Computed values

PBEsol run on Rh4Ni3Ge (I4/mmm), (100) surface, 9.5 Å film finished: density of states within about 0.2 eV of the Fermi energy = 1.580 states/eV per atom, spin polarization P close to the Fermi level = -17.88 %, maximum spin magnetic moment on a single atom = 0.568 μ_B
LDA run on LaRu2GeP (I4mm, tetragonal), (100)-oriented surface, 4.1 Å film (remark: doubtful) finished: density of states within about 0.2 eV of the Fermi energy = 0.862 states/eV per atom
r2SCAN run on Ti2Ta2Ru3Cu (R3m, rhombohedral), (11-20)-oriented surface, 6.6 Å film finished: density of states within about 0.2 eV of the Fermi energy = 0.805 states/eV per atom
vdW-DF3-opt1 run on CdSn4Se5, (001)-oriented slab, about 15 Å thick ({100} on the underlying cubic axes) finished: density of states within about 0.2 eV of the Fermi energy = 0.150 states/eV per atom
r2SCAN+SOC run on HfSnS2 (R-3m, rhombohedral), (11-20)-oriented surface, 13.9 Å film finished: density of states within about 0.2 eV of the Fermi energy = 0.461 states/eV per atom
optB86b-vdW run on Y5InTe4 (I4/m), (100) surface, 9.6 Å film finished: density of states within about 0.2 eV of the Fermi energy = 0.552 states/eV per atom
PBEsol run on ScZrZn3 (Cmcm, orthorhombic) finished: density of states within about 0.2 eV of the Fermi energy = 0.868 states/eV per atom, VRH shear modulus G = 49.06 GPa, aggregate Young's modulus Y (VRH) = 126.1 GPa, VRH Poisson's ratio = 0.285, longitudinal wave speed c_L in a polycrystal = 5.066 km s⁻¹, polycrystalline shear wave velocity = 2.776 km s⁻¹
r2SCAN run on Rh3Si (I4/mcm, tetragonal), (101)-oriented surface, 10.8 Å film finished: density of states within about 0.2 eV of the Fermi energy = 0.893 states/eV per atom